{"compound": "AuAsO4", "space_group": "I-4, No. 82", "method": "r2SCAN", "ΔEf [eV per atom]": -0.76}
{"compound": "HfTiRh2", "space_group": "Fm-3m, No. 225", "method": "r2SCAN", "ε′(633 nm)": -0.31, "imaginary permittivity ε″ at 633 nm": 7.8}
{"compound": "C24H28N4O4", "space_group": "P-1, No. 2", "method": "r²SCAN+rVV10 shifted to the HSE06 gap", "n(589 nm) at 10° from the b axis": 1.57, "RI at 589 nm (vibration direction 16° from a)": 1.91, "refractive index at 589 nm nearly normal to the ab plane": 1.98}
{"compound": "YCuAl11", "space_group": "C2/m", "method": "r2SCAN", "width of the hyperbolic frequency range [eV]": 0.00, "interband ε2 averaged over 800–2500 nm": 97}
{"compound": "PdAgAu4", "space_group": "C2/m, No. 12", "method": "r2SCAN", "interband ε2 at 3 eV": 7.6, "interband ε2 at 5 eV": 4.8}
{"compound": "NbO2F", "space_group": "Cc, No. 9", "method": "r2SCAN", "mean Bader charge on niobium atoms [e]": 2.96, "mean Bader charge on oxygen atoms [e]": -1.10, "mean Bader charge on fluorine atoms [e]": -0.75}
{"compound": "HfZr2TiN", "space_group": "P4/mmm, No. 123", "method": "r2SCAN", "ΔEf [eV per atom]": -0.78}
{"compound": "Zr2Pt3Au3", "space_group": "R32, No. 155", "method": "r2SCAN", "bare plasma frequency ωpl [eV]": 3.31, "root-mean-square Fermi velocity [×10⁵ m/s]": 4.16, "resistivity–mean free path product (ρλ) [×10⁻¹⁶ Ω m²]": 21.8, "smallest principal plasma frequency [eV]": 3.03, "max. plasma freq. [eV]": 3.44, "ρ0λ along the best axis [×10⁻¹⁶ Ω m²]": 20.0}
{"compound": "RbCeAuS3", "space_group": "Cmcm, No. 63", "method": "r²SCAN+rVV10", "NN Au–S separation [Å]": 2.42, "NN Ce–S separation [Å]": 2.75, "NN Rb–S separation [Å]": 3.31}
{"compound": "ScSbO3", "space_group": "C2/c, No. 15", "method": "r2SCAN", "first-order pressure coefficient of the electronic gap [meV/GPa]": -34.3, "computed band-gap deformation potential dE_g/d ln V [eV]": 2.39, "computed direct-gap volume deformation potential aV [eV]": 2.42, "bulk modulus [GPa]": 69.7}
{"compound": "HfTa3Co2", "space_group": "Fmm2, No. 42", "method": "r2SCAN", "total DOS at the Fermi energy calculated with SOC [per eV per atom]": 0.85, "cohesion energy calculated with SO coupling [eV per atom]": 6.48}
{"compound": "Y4Al2O9", "space_group": "P2_1/c, No. 14", "method": "r2SCAN", "Pugh's ratio B/G": 2.04, "longitudinal elastic wave velocity (vl) [km s⁻¹]": 7.24, "shear-wave speed cs [km s⁻¹]": 3.94, "average acoustic velocity [km s⁻¹]": 4.40, "Debye temp. [K]": 549, "amorphous limit of the lattice thermal conductivity [W/m-K]": 1.5}